First-principles data

| formula | symmetry | case | method | remark | result | observed |
|---|---|---|---|---|---|---|
| In6NP2As3 | P3m1, No. 156 | +2% biaxial strain in the (0001) plane, other dimensions held | r2SCAN meta-GGA | - | frequency of the lowest Γ-point optical mode (negative values denote imaginary frequencies) 29.95 cm^-1 | - |
| Ir2CuAl | P4/mmm, No. 123 | - | MS-PBEl | - | computed energy band gap 0.0 eV | - |
| MoNb3C2N2 | P3m1 | - | HSE06 hybrid DFT | - | volume 11 A^3/atom | - |
| Ca4AsSe2Cl | I4/mmm, No. 139 | - | MACE-MPA-0 (machine-learned potential) | - | elastic stiffness constant C44 22.94 GPa; frequency of the highest optical mode at Γ in the computed cell 201.3 cm^-1; Hill-averaged Poisson ratio 0.234; polycrystalline longitudinal sound velocity 4.959 km s⁻¹; polycrystalline transverse sound velocity 2.921 km s⁻¹; Debye temperature from elastic constants 322.8 K | - |
| Li2ZnSnS4 | I-42m | - | DFT (PBEsol) | - | static dielectric constant κ 8 | - |
| Co2NiGe2 | R3m, No. 160 | - | HSE06 hybrid DFT | - | density of states within about 0.2 eV of the Fermi energy 0.339 states/eV per atom | - |
| Ti6C | Cmmm, No. 65 | - | r2SCAN meta-GGA | - | electron-phonon coupling constant λ 0.394; mean free path of electrons at 300 K 2.999 nm | - |
| BaAl2S2Se2 | Cccm, No. 66 | - | HSE06 hybrid DFT | - | volume 28 A^3/atom | - |
| Co2NiRu5 | I4/mmm, No. 139 | - | PET-OMat-S (machine-learned potential) | - | volume 13 A^3/atom | - |
| 3R-molybdenum disulphide | R3m, No. 160 | -1.5% uniaxial strain along [11-20] | rev-vdW-DF2 | - | unit-cell parameter a 3.168 Å; lattice parameter c 18.51 Å; mass per unit volume 5.004 g cm⁻³; ⟨dNN⟩ 2.402 Å; minimum first-shell coordination distance d_min of Mo 2.402 Å; largest Mo–ligand distance in the first coordination shell 2.415 Å | unstrained MoS2 (3R, R3m): density = 5.0098 g/cm³ (single crystal); unstrained MoS2 (rhombohedral, R3m): a = 3.16, c = 18.45 Å |
| PbMn2O6 | P-31m, No. 162 | - | HSE12s | not the ground state | magnetic moment 0.7 μB/atom | - |
| Be3HgTe4 | P-43m, No. 215 | - | r2SCAN meta-GGA | - | frequency of the lowest Γ-point optical mode (negative values denote imaginary frequencies) 51.99 cm^-1; birefringence (ne − no) 0.000 | - |
| Ba4Zn2SbAsBi2 | Cm | on the lattice of Sr4Zn2SbAsBi2 | TASK | - | computed energy band gap 0.6 eV | - |
| BaPbWO6 | P312, No. 149 | - | r2SCAN+rVV10 | - | computed energy band gap 1.8 eV | - |
| CaMgPd2Ge2 | P-3m1, No. 164 | - | PET-OMAD-S (machine-learned potential) | - | Hill shear modulus 38.74 GPa; VRH Young's modulus 100.2 GPa; elastic stiffness constant C11 175.7 GPa; elastic stiffness constant C12 75.55 GPa; elastic stiffness constant C13 37.71 GPa; elastic stiffness constant C33 108.3 GPa | - |
| nitrogen (N) | P42/mnm, No. 136 | at 3 GPa | HSE06+D3 | - | frequency of the lowest Γ-point optical mode (negative values denote imaginary frequencies) 75.67 cm^-1 | - |